RPBE + transition-state theory with r2SCAN vibrations gives cubic Al₂Sc in Fd3̄m (stoichiometric crystal) (remark: the same calculation in r2SCAN missed its lab check on diffusion in compounds; a lower path may exist) an activation energy for net-transport (not tracer) diffusion of Al at 300 °C of 1.88 eV, a log₁₀ of the Al diffusivity for net mass transport (not the tracer diffusivity) in cm²/s at 100 °C of -26.5, a log₁₀ of the Al diffusivity for net mass transport (not the tracer diffusivity) in cm²/s at 300 °C of -17.7 and a log₁₀ of the Al diffusivity for net mass transport (not the tracer diffusivity) in cm²/s at 400 °C of -15.2. r2SCAN + transition-state theory with r2SCAN vibrations predicts that tetragonal Re₂Al in I4/mmm (0.2 at.% excess Al) (remark: this method missed its lab check on diffusion in compounds; a lower path may exist) has an Ea(Al, ⊥ c, 300 °C) for net transport, non-tracer of 3.75 eV, a log10 of the mass-transport (not tracer) diffusion coefficient of Al in cm²/s at 100 °C in the basal plane of -54.2, a log10 of the mass-transport (not tracer) diffusion coefficient of Al in cm²/s at 300 °C in the basal plane of -36.6, a log10 of the mass-transport (not tracer) diffusion coefficient of Al in cm²/s at 400 °C in the basal plane of -31.7, a D0 of Al for net transport (not tracer), ⟂ c of 0.0002 cm²/s and an activation volume for net-transport (non-tracer) diffusion of Al in the basal plane of 0.97 atomic volumes. PBEsol + transition-state theory with r2SCAN vibrations gives trigonal Ni₂Al₃ in P3̄m1 (0.2 at.% excess Al) (remark: the same calculation in r2SCAN missed its lab check on diffusion in compounds; leaves out a mechanism that could be faster; a lower path may exist) an Ea(Al, ⊥ c, 300 °C) for net transport, non-tracer of 2.36 eV, a log10 of the mass-transport (not tracer) diffusion coefficient of Al in cm²/s at 100 °C in the basal plane of -37.5, a log10 of the mass-transport (not tracer) diffusion coefficient of Al in cm²/s at 300 °C in the basal plane of -26.3 and a log10 of the mass-transport (not tracer) diffusion coefficient of Al in cm²/s at 400 °C in the basal plane of -23.2. PBEsol + transition-state theory with r2SCAN vibrations gives monoclinic Al₈Mo₃ in C2/m (stoichiometric crystal, cell with β = 101°) (remark: the same calculation in r2SCAN missed its lab check on diffusion in compounds; a lower path may exist) an activation energy for net-transport (not tracer) diffusion of Al along the a axis at 300 °C of 3.15 eV, a lg D of Al parallel to a at 100 °C, mass-transport diffusivity rather than tracer diffusivity, D in cm² s⁻¹ of -43.2, a lg D of Al parallel to a at 300 °C, mass-transport diffusivity rather than tracer diffusivity, D in cm² s⁻¹ of -28.4 and a lg D of Al parallel to a at 400 °C, mass-transport diffusivity rather than tracer diffusivity, D in cm² s⁻¹ of -24.3. r2SCAN + transition-state theory with r2SCAN vibrations predicts that Al3Ni in Pnma (0.2 at.% excess Al) (remark: this method missed its lab check on diffusion in compounds; leaves out a mechanism that could be faster; a lower path may exist) has a diffusion activation energy Q of Al in the c direction at 300 °C (net atomic transport, not tracer) of 2.36 eV, a log10 D_Al (cm²/s) at 100 °C, ∥ c, net transport, not tracer of -31.8, a log10 D_Al (cm²/s) at 300 °C, ∥ c, net transport, not tracer of -20.7, a log10 D_Al (cm²/s) at 400 °C, ∥ c, net transport, not tracer of -17.6, a D0,c(Al), net-transport diffusivity, not tracer of 1 cm²/s and an activation volume for net-transport (non-tracer) diffusion of Al along the c axis of 0.86 atomic volumes. PBEsol + transition-state theory with r2SCAN vibrations predicts that tetragonal niobium trialuminide in I4/mmm (0.2 at.% excess Nb, D022 structure) (remark: the same calculation in r2SCAN missed its lab check on diffusion in compounds; leaves out a mechanism that could be faster; a lower path may exist) has an Ea(Al, ⊥ c, 300 °C) for net transport, non-tracer of 2.44 eV, a log10 of the mass-transport (not tracer) diffusion coefficient of Al in cm²/s at 100 °C in the basal plane of -34.8, a log10 of the mass-transport (not tracer) diffusion coefficient of Al in cm²/s at 300 °C in the basal plane of -23.3 and a log10 of the mass-transport (not tracer) diffusion coefficient of Al in cm²/s at 400 °C in the basal plane of -20.1. r2SCAN + transition-state theory with r2SCAN vibrations predicts that tetragonal Ru₂Al₃ in I4/mmm (0.2 at.% excess Ru) (remark: this method missed its lab check on diffusion in compounds; a lower path may exist; uses lower magnetic states in which it wasn't relaxed) has a diffusion activation energy Q of Al in the c direction at 300 °C (net atomic transport, not tracer) of 3.72 eV, a log10 D_Al (cm²/s) at 100 °C, ∥ c, net transport, not tracer of -51.1, a log10 D_Al (cm²/s) at 300 °C, ∥ c, net transport, not tracer of -33.6, a log10 D_Al (cm²/s) at 400 °C, ∥ c, net transport, not tracer of -28.7, a D0,c(Al), net-transport diffusivity, not tracer of 0.1 cm²/s and an activation volume for net-transport (non-tracer) diffusion of Al along the c axis of 1.01 atomic volumes. RPBE + transition-state theory with r2SCAN vibrations gives Al2Ti in Cmmm (0.2 at.% excess Ti, with the a axis shorter than b) (remark: the same calculation in r2SCAN missed its lab check on diffusion in compounds; a lower path may exist) a diffusion activation energy Q of Al in the c direction at 300 °C (net atomic transport, not tracer) of 2.21 eV, a log10 D_Al (cm²/s) at 100 °C, ∥ c, net transport, not tracer of -32.3, a log10 D_Al (cm²/s) at 300 °C, ∥ c, net transport, not tracer of -21.9 and a log10 D_Al (cm²/s) at 400 °C, ∥ c, net transport, not tracer of -19.0. r2SCAN + transition-state theory with r2SCAN vibrations predicts that tetragonal titanium trialuminide in I4/mmm (stoichiometric crystal, D022 structure) (remark: this method missed its lab check on diffusion in compounds) has an Ea(Al, ⊥ c, 300 °C) for net transport, non-tracer of 3.31 eV, a log10 of the mass-transport (not tracer) diffusion coefficient of Al in cm²/s at 100 °C in the basal plane of -45.5, a log10 of the mass-transport (not tracer) diffusion coefficient of Al in cm²/s at 300 °C in the basal plane of -29.9, a log10 of the mass-transport (not tracer) diffusion coefficient of Al in cm²/s at 400 °C in the basal plane of -25.5, a D0 of Al for net transport (not tracer), ⟂ c of 0.2 cm²/s and an activation volume for net-transport (non-tracer) diffusion of Al in the basal plane of 0.89 atomic volumes. r2SCAN + transition-state theory with r2SCAN vibrations predicts that orthorhombic Ni₅Al₃ in Cmmm (stoichiometric crystal, with the a axis shorter than b) (remark: this method missed its lab check on diffusion in compounds; a lower path may exist) has an activation energy for net-transport (not tracer) diffusion of Al along the a axis at 300 °C of 3.82 eV, a lg D of Al parallel to a at 100 °C, mass-transport diffusivity rather than tracer diffusivity, D in cm² s⁻¹ of -51.7, a lg D of Al parallel to a at 300 °C, mass-transport diffusivity rather than tracer diffusivity, D in cm² s⁻¹ of -33.8, a lg D of Al parallel to a at 400 °C, mass-transport diffusivity rather than tracer diffusivity, D in cm² s⁻¹ of -28.8, an a-axis diffusion prefactor D0 for net transport of aluminum, not tracer of 0.6 cm²/s and an activation volume for net-transport (non-tracer) diffusion of Al along the a axis of 0.94 atomic volumes. r2SCAN + transition-state theory with r2SCAN vibrations predicts that tetragonal tantalum trialuminide in I4/mmm (0.2 at.% excess Al, D022 structure) (remark: this method missed its lab check on diffusion in compounds; a lower path may exist) has a diffusion activation energy Q of Al in the c direction at 300 °C (net atomic transport, not tracer) of 3.52 eV, a log10 D_Al (cm²/s) at 100 °C, ∥ c, net transport, not tracer of -47.7, a log10 D_Al (cm²/s) at 300 °C, ∥ c, net transport, not tracer of -31.0, a log10 D_Al (cm²/s) at 400 °C, ∥ c, net transport, not tracer of -26.4, a D0,c(Al), net-transport diffusivity, not tracer of 0.9 cm²/s and an activation volume for net-transport (non-tracer) diffusion of Al along the c axis of 1.31 atomic volumes. RPBE + transition-state theory with r2SCAN vibrations gives hexagonal Al₃Y in P6₃/mmc (0.2 at.% excess Al) (remark: the same calculation in r2SCAN missed its lab check on diffusion in compounds; a lower path may exist) a diffusion activation energy Q of Al in the c direction at 300 °C (net atomic transport, not tracer) of 2.57 eV, a log10 D_Al (cm²/s) at 100 °C, ∥ c, net transport, not tracer of -34.7, a log10 D_Al (cm²/s) at 300 °C, ∥ c, net transport, not tracer of -22.5 and a log10 D_Al (cm²/s) at 400 °C, ∥ c, net transport, not tracer of -19.2. RPBE + transition-state theory with r2SCAN vibrations gives monoclinic CuAl in C2/m (0.2 at.% excess Cu, cell with β = 125°) (remark: the same calculation in r2SCAN missed its lab check on diffusion in compounds; leaves out a mechanism that could be faster; a lower path may exist) a local Arrhenius slope at 300 °C, as an activation energy, of the net-transport (not tracer) diffusivity of Al in the b direction of 1.35 eV, a log10 of the mass-transport (non-tracer) diffusion coefficient of Al along the b axis in cm²/s at 100 °C of -20.3, a log10 of the mass-transport (non-tracer) diffusion coefficient of Al along the b axis in cm²/s at 300 °C of -14.1 and a log10 of the mass-transport (non-tracer) diffusion coefficient of Al along the b axis in cm²/s at 400 °C of -12.3. r2SCAN + transition-state theory with r2SCAN vibrations gives cubic OsAl in Pm3̄m (0.2 at.% excess Os) (remark: this method missed its lab check on diffusion in compounds; a lower path may exist; uses lower magnetic states in which it wasn't relaxed) an activation energy for net-transport (not tracer) diffusion of Al at 300 °C of 4.12 eV, a log₁₀ of the Al diffusivity for net mass transport (not the tracer diffusivity) in cm²/s at 100 °C of -62.0, a log₁₀ of the Al diffusivity for net mass transport (not the tracer diffusivity) in cm²/s at 300 °C of -42.6, a log₁₀ of the Al diffusivity for net mass transport (not the tracer diffusivity) in cm²/s at 400 °C of -37.2, a pre-exponential term D0 of Al diffusion (net transport, not tracer) of 4e-07 cm²/s and an activation volume describing the pressure dependence of the net-transport, non-tracer diffusivity of Al of 0.71 atomic volumes. r2SCAN + transition-state theory with r2SCAN vibrations gives orthorhombic Cu₃Al in Pmmn (0.2 at.% excess Cu, with the a axis shorter than b) (remark: this method missed its lab check on diffusion in compounds; leaves out a mechanism that could be faster; a lower path may exist) a diffusion activation energy Q of Al in the c direction at 300 °C (net atomic transport, not tracer) of 2.56 eV, a log10 D_Al (cm²/s) at 100 °C, ∥ c, net transport, not tracer of -32.6, a log10 D_Al (cm²/s) at 300 °C, ∥ c, net transport, not tracer of -22.1, a log10 D_Al (cm²/s) at 400 °C, ∥ c, net transport, not tracer of -18.8, a D0,c(Al), net-transport diffusivity, not tracer of 2 cm²/s and an activation volume for net-transport (non-tracer) diffusion of Al along the c axis of 0.96 atomic volumes. PBEsol + transition-state theory with r2SCAN vibrations predicts that orthorhombic HfAl in Cmcm (0.2 at.% excess Hf) (remark: the same calculation in r2SCAN missed its lab check on diffusion in compounds; a lower path may exist) has a local Arrhenius slope at 300 °C, as an activation energy, of the net-transport (not tracer) diffusivity of Al in the b direction of 3.50 eV, a log10 of the mass-transport (non-tracer) diffusion coefficient of Al along the b axis in cm²/s at 100 °C of -50.4, a log10 of the mass-transport (non-tracer) diffusion coefficient of Al along the b axis in cm²/s at 300 °C of -33.9 and a log10 of the mass-transport (non-tracer) diffusion coefficient of Al along the b axis in cm²/s at 400 °C of -29.4.